Calculated properties

- K2LaSb3O10 (space group Pnn2): r²SCAN cell volume per atom 14.0 Å3/atom
- La3CSb (space group Pnma), (101) surface: r²SCAN WF 2.78 eV
- K2VTe3O12 (space group R-3m): r2SCAN+rVV10 cell volume per atom 13.9 Å3/atom
- TlInCl2 (110) surface (space group P2_13): r2SCAN+rVV10 IP 4.97 eV
- IrSi2 (space group C2/m): PBEsol cell volume per atom 14.7 Å3/atom
- KSr4P2I3 (space group P-3m1): r²SCAN bulk modulus B 27 GPa
- α-PbO (space group P4/nmm): vdW-DF-cx magnetic moment per atom 0.00 μ_B/atom
- ordered Mg0.8Cd0.2S (101) surface (space group C2/m), against: water: r2SCAN+rVV10 ionization energy (IE) calculated with a semilocal XC functional 5.40 eV, electron affinity χ from a semilocal functional 2.83 eV
- FeAs3 (space group P2_1/c): r²SCAN shear modulus G 73 GPa, Young's modulus 174 GPa
- Zr15WO9N16 (space group R3): r²SCAN α_V/3 at 300 K (r2SCAN, full QHA) 6.8 ×10⁻⁶ K⁻¹, absolute ratio of negative- to positive-Grüneisen mode contributions to thermal expansion at 300 K, calculated with r²SCAN 0.00 %
- CuMg3AlTe5 (322) surface (space group P1): r2SCAN+rVV10 surface formation energy 0.50 J/m²
- 2H-NaTaS2 (0001) surface: r²SCAN IP 2.06 eV
- LiCo3B2 (21-31) surface (space group P6/mmm): r²SCAN surface formation energy 2.05 J/m²
- Hf6Cd4Tl2N3 (space group P3m1): r²SCAN formation energy per atom -0.80 eV/atom
- Sr3N2H4 (space group R-3m): derived from HSE06, and from the study of doping limits (r2SCAN+rVV10, against HSE06's band edges) width of the Fermi-level window between the doping limits 0.24 eV
- dinickel germanide (10-13) surface (space group P6_3/mmc), no spin: r²SCAN surface formation energy 1.57 J/m²
- BiNb2S4 (001) surface (space group C2/m): r2SCAN+rVV10 surface formation energy 0.22 J/m²
- K3BiO (space group Cm): HSE06 calculated minimum direct band gap 1.25 eV
- TlIn7P8 (space group F-43m): r2SCAN+rVV10 mass density 5.08 g/cm^3, energy above the lowest-energy combination of other phases 28 meV/atom, cohesive energy of the solid 3.36 eV/atom
- KTi3Mo10S26 (space group P-6): r²SCAN shear modulus G 16 GPa, Young's modulus 39 GPa
- Cu3TiO4 (space group P2/m): r2SCAN+U+rVV10 shear modulus G 42 GPa, Young's modulus 115 GPa
- Li3Sr3MgGa5Al8N16 (space group P1): r²SCAN bulk modulus B 133 GPa
- Y3Bi2I2 (space group R-3m): r2SCAN+D4 cell volume per atom 34.6 Å3/atom
- Sr2MnGe3(PO4)6 (space group P-1): r2SCANh calculated band-gap energy 5.54 eV